DFT (LDA) run on rock-salt-structured MgO with Mg-site Be substitution (1 in 16 f.u.), (001) thin film, 0% in-plane biaxial strain, R3m, pseudocubic setting with a ≤ b, single domain, clamped cell, 0 K (remark: not checked against measurements; r2SCAN+rVV10 missed a lab check of how strain shifts anatase's soft mode; r2SCAN+rVV10 misses the rise in permittivity seen in real (Be,Mg)O films) finished: polarization induced by 1 MV/cm (normal to the film, in the softer sense) = 0.80 μC/cm², energy density stored at 1 MV/cm (normal to the film, in the softer sense) = 0.40 J/cm³
DFT (PBEsol) run on rutile-phase TiO2 containing 1 Al and 1 Ta in place of Ti atoms per 8 formula units, (001) film, biaxial strain η = +2%, minimum-energy configuration among those sampled, Cm space group, ideal rutile coordinates with a ≤ b, single domain, strain-clamped, at 0 K (remark: the same calculation in r2SCAN+rVV10 missed its lab check; the cell is polar, so this may be a frozen ferroelectric's response; r2SCAN+rVV10 missed a lab check of how strain shifts anatase's soft mode; undoped rutile TiO2 comes out much too soft) finished: polarization induced by 1 MV/cm (normal to the film, in the softer sense) = 10.14 μC/cm², energy density stored at 1 MV/cm (normal to the film, in the softer sense) = 5.09 J/cm³
DFT (PBEsol) run on KNbO3 with the perovskite structure, (001) film at -1% biaxial strain, space group Cm, pseudocubic axes a ≤ b, single domain at 0 K and fixed strain (remark: the same calculation in r2SCAN+rVV10 missed its lab check; functionals give different space groups; the cell is polar, so this may be a frozen ferroelectric's response; r2SCAN+rVV10 missed a lab check of how strain shifts anatase's soft mode) finished: polarization induced by 1 MV/cm (normal to the film, in the softer sense) = 1.90 μC/cm², energy density stored at 1 MV/cm (normal to the film, in the softer sense) = 0.96 J/cm³
DFT (LDA) run on rutile-phase TiO2 containing 1 Al and 1 Ta in place of Ti atoms per 8 formula units, most stable of the configurations considered, (110) layer coherent with RuO2, sp. gr. Cm, a ≤ b (ideal rutile axes), single domain at 0 K, cell shape and volume fixed (remark: the same calculation in r2SCAN+rVV10 missed its lab check; for one orientation of the dopants; seems to include a switch that may be irreversible; the cell is polar, so this may be a frozen ferroelectric's response; r2SCAN+rVV10 missed a lab check of how strain shifts anatase's soft mode; undoped rutile TiO2 comes out much too soft) finished: polarization induced by 1 MV/cm (normal to the film, in the softer sense) = 23.31 μC/cm², energy density stored at 1 MV/cm (normal to the film, in the softer sense) = 9.91 J/cm³
DFT (LDA) run on rutile-phase TiO2 containing 2 La in place of Ti and 1 vacant O site per 8 formula units, lowest-energy ordering identified, epitaxial (001) film strained biaxially by -2%, P1, parent rutile axes with a ≤ b, single-domain state at T = 0 K, strain held fixed (remark: the same calculation in r2SCAN+rVV10 missed its lab check; the rutile cell is partly reconstructed; r2SCAN+rVV10 missed a lab check of how strain shifts anatase's soft mode; undoped rutile TiO2 comes out much too soft) finished: polarization induced by 1 MV/cm (normal to the film, in the softer sense) = 2.04 μC/cm², energy density stored at 1 MV/cm (normal to the film, in the softer sense) = 1.02 J/cm³
DFT (LDA) run on rutile-phase TiO2 containing 2 Sc in place of Ti and 1 vacant O site per 8 formula units, lowest-energy configuration found, (110) film under -2% biaxial strain, space group Imm2, ideal rutile axes with a ≤ b, single domain, 0 K, constant strain (remark: the same calculation in r2SCAN+rVV10 missed its lab check; for one orientation of the dopants; r2SCAN+rVV10 missed a lab check of how strain shifts anatase's soft mode; undoped rutile TiO2 comes out much too soft) finished: polarization induced by 1 MV/cm (normal to the film, in the softer sense) = 1.48 μC/cm², energy density stored at 1 MV/cm (normal to the film, in the softer sense) = 0.74 J/cm³
r2SCAN+rVV10 with PBEsol's Born charges and ε∞ run on rutile-phase TiO2 containing 2 Al in place of Ti and 1 vacant O site per 8 formula units, lowest arrangement found, (100) film at 0% biaxial strain, space group Cm, the ideal rutile cell's axes, single domain at 0 K and fixed strain (remark: this method missed its lab check; r2SCAN+rVV10 missed a lab check of how strain shifts anatase's soft mode; undoped rutile TiO2 comes out much too soft) finished: polarization induced by 1 MV/cm (normal to the film, in the softer sense) = 2.59 μC/cm², energy density stored at 1 MV/cm (normal to the film, in the softer sense) = 1.31 J/cm³
DFT (LDA) run on TiO2 (rutile phase, 8-f.u. supercell, 1 Ti replaced with Hf), commensurately strained (101) thin film on SnO2, film space group P1, ideal rutile frame, monodomain, mechanically clamped (constant strain), 0 K (remark: the same calculation in r2SCAN+rVV10 missed its lab check; for one orientation of the dopants; the cell is polar, so this may be a frozen ferroelectric's response; r2SCAN+rVV10 missed a lab check of how strain shifts anatase's soft mode; undoped rutile TiO2 comes out much too soft) finished: polarization induced by 1 MV/cm (normal to the film, in the softer sense) = 11.62 μC/cm², energy density stored at 1 MV/cm (normal to the film, in the softer sense) = 5.79 J/cm³
DFT (LDA) run on perovskite SrTiO3:Zr (1 Zr_Ti per 4 f.u.), (001)-oriented film under -2% epitaxial strain, P4 symmetry, pseudocubic axes a ≤ b, monodomain at 0 K and fixed strain (remark: the same calculation in r2SCAN+rVV10 missed its lab check; for one orientation of the dopants; the cell is polar, so this may be a frozen ferroelectric's response; r2SCAN+rVV10 missed a lab check of how strain shifts anatase's soft mode; omits the quantum motion that keeps real SrTiO3 non-polar) finished: polarization induced by 1 MV/cm (normal to the film, in the softer sense) = 3.83 μC/cm², energy density stored at 1 MV/cm (normal to the film, in the softer sense) = 1.97 J/cm³
DFT (PBEsol) run on BaTiO3 with the perovskite structure, (001) thin film, -3% in-plane biaxial strain, P4mm, pseudocubic setting with a ≤ b, single domain, clamped cell, 0 K (remark: the same calculation in r2SCAN+rVV10 missed its lab check; the cell is polar, so this may be a frozen ferroelectric's response; r2SCAN+rVV10 missed a lab check of how strain shifts anatase's soft mode) finished: polarization induced by 1 MV/cm (normal to the film, in the softer sense) = 1.74 μC/cm², energy density stored at 1 MV/cm (normal to the film, in the softer sense) = 0.88 J/cm³
DFT (LDA) run on rutile-phase TiO2 containing 1 Mg in place of Ti and 1 vacant O site per 8 formula units, (110) film with in-plane lattice fixed to MoO2, most favorable arrangement found, P1 symmetry, a ≤ b in the ideal rutile frame, one domain, fixed-cell response at 0 K (remark: the same calculation in r2SCAN+rVV10 missed its lab check; for one orientation of the dopants; the cell is polar, so this may be a frozen ferroelectric's response; r2SCAN+rVV10 missed a lab check of how strain shifts anatase's soft mode; undoped rutile TiO2 comes out much too soft) finished: polarization induced by 1 MV/cm (normal to the film, in the softer sense) = 3.53 μC/cm², energy density stored at 1 MV/cm (normal to the film, in the softer sense) = 1.76 J/cm³
DFT (LDA) run on perovskite SrTiO3:Hf (1 Hf_Ti per 4 f.u.), (001) epilayer lattice-locked to SrRuO3, P1 symmetry, pseudocubic axes ordered a ≤ b, one domain, strain held constant at 0 K (remark: the same calculation in r2SCAN+rVV10 missed its lab check; functionals give different space groups; for one orientation of the dopants; the cell is polar, so this may be a frozen ferroelectric's response; r2SCAN+rVV10 missed a lab check of how strain shifts anatase's soft mode; omits the quantum motion that keeps real SrTiO3 non-polar) finished: polarization induced by 1 MV/cm (normal to the film, in the softer sense) = 5.32 μC/cm², energy density stored at 1 MV/cm (normal to the film, in the softer sense) = 2.96 J/cm³